First-principles data

compound & system & theory & Ir–OH distance [Å] & shortest Ir–Ow bond distance [Å] & longest Ir–O(H2O) bond [Å] \\
\hline
Ir(OH)₂(H₂O)₄⁺ (aq) & geometry: octahedral, multiplicity: 1 & B3LYP-D4/C-PCM with no outer waters & 2.004 & 2.071 & 2.141 \\